Calculated properties

Calculations on a Pt atom occupying an Ir lattice site (Pt_Ir) (site 2 of 2) in Ir2P2Sr [P32] (on 1 of 18 sublattice sites) with r²SCAN yield a substitution energy of 0.36 eV.
Calculations on the (100) surface of Co4Sb2Sc [P42/mnm] (d_slab = 3.6 Å) with r²SCAN yield a density of states within about 0.2 eV of the Fermi level of 0.599 states/eV per atom, a spin polarisation near the Fermi level of -22.92 % and a largest spin moment on one atom of 2.073 μB.
Calculations on the (11-20) surface of F6FrOs [R-3] (d_slab = 8.1 Å) with r²SCAN yield an ionization potential of 7.28 eV.
Calculations on CdSe3Sn2 [I4/mmm] with r2SCAN+rVV10 yield a lattice constant a of 4.191 Å, a lattice constant c of 17.54 Å, a density of 6.325 g/cm³, a mean distance to the nearest neighbour of 2.819 Å and a mean distance from Se to its 6 nearest neighbours of 2.950 Å.
Calculations on Ti3Ni4As4 [I-42m] with HISS yield a computed widest gap near the Fermi level of 1.112 eV and a computed gap between filled and empty levels of 1.112 eV.
With HSE, we obtain for the (110) surface of CuPt5 [C2/m] (d_slab = 10.7 Å) (remark: doubtful: it includes the strain energy of another functional's geometry) a surface energy of 1.88 J/m2.
With HSE, we obtain for Al5RhZr [P4/mmm] a formation energy of -0.76 eV/atom.
With HSE, we obtain for the (001) surface of Co3TaTi2 [Imma] (d_slab = 11.8 Å) a work function of 4.50 eV.
Calculations on a Ni atom occupying a Sc lattice site (Ni_Sc) in wolframite-type O4ScTa (on 1 of 8 sublattice sites) with r²SCAN yield a net spin moment of the cell of 3 μB and a largest spin moment on one atom of 2.028 μB.
Calculations on TlCuTiSe3 [P21/m] with r²SCAN yield a formation energy of -0.87 eV/atom.
With PET-OMat-S (machine-learned potential), we obtain for neutral Pd on the P site (Pd_P) in BaBiP2Pd4 [P4/mmm] (32-atom supercell, elemental reference states) a formation energy of 0.70 eV.
Calculations on Cd2HgSeTe2 [Cmc21] with HSE yield a volume of 33.2 Å³/atom.
Calculations on Ni7PdSb4Zr4 [Pm] (middle impurity pair) with PET-MAD-S 1.6 (machine-learned potential) yield an interaction energy of the pair (negative for attraction) of -0.033 eV.
Calculations on a neutral Se vacancy (site 2 of 6) in MgCd2Zn3Se6 [P3m1] (36-atom cell, from the pure elements) with MACE-MPA-0 (machine-learned potential) yield a formation energy of 2.45 eV.
Calculations on neutral Y on the Ca site (Y_Ca) in Al9CaY2 [R-3m] (48-atom supercell, elemental reference states) with r²SCAN yield a formation energy of -0.43 eV.
With HSE, we obtain for the (111) surface of GaIn8Pt3 [Pm-3m] (d_slab = 7.4 Å) a density of states within about 0.2 eV of the Fermi level of 0.325 states/eV per atom.
Calculations on the (010) surface of ordered In0.75Ga0.25P0.25As0.75 [Cm] (d_slab = 8.4 Å) with GGA-PBEsol yield a surface energy of 0.57 J/m2.
Calculations on HLuOSe [P21/m] with HSE yield a shortest distance between two atoms of 0.972 Å.
With optB88-vdW, we obtain for the (010) surface of Fe4ZnGa [C2/m] (4.0 Å film) (remark: doubtful: it includes the strain energy of another functional's geometry) a surface energy of 2.34 J/m2.
With GGA-PBEsol, we obtain for a neutral vacancy on the Ge sublattice (V_Ge) in GeHfO4 [Cmmm] (24-site supercell) a net spin moment of the cell of 4 μB and a largest spin moment on one atom of 0.825 μB.
With r2SCAN+rVV10, we obtain for a Ga atom occupying a Ge lattice site (Ga_Ge) (site 1 of 3) in ordered Sn0.4Ge0.6Te [R3m] (x_Ga = 16.7%) a computed gap between filled and empty levels of 0.000 eV.
Calculations on breyite (CaO3Si) [P-1] with HSE yield a computed widest gap near the Fermi level of 6.559 eV and a computed gap between filled and empty levels of 6.559 eV.
With DFT-LDA, we obtain for a neutral vacancy on the N sublattice (V_N) in N2PbTi4Zn [P-6m2] (32-atom supercell, elemental reference states) (remark: doubtful: it includes the strain energy of another functional's geometry) a formation energy of 5.26 eV.
Calculations on a Pb atom occupying a Mg lattice site (Pb_Mg) in MgSnTi2 [P4/mmm] (x_Pb = 12.5%) with HISS yield a density of states within about 0.4 eV of the Fermi level of 0.512 states/eV per atom.